Formula; System; Theory; Mean surface energy γ [J/m^2]; Half the trace of the mean surface stress tensor (tensile positive) [N/m]
G-phase Hf6Co16Si7; (100)-oriented surface, 4 Co termination above Hf and, on the other side, 4 Co termination above Hf4Si3; r2SCAN; 2.81; 1.2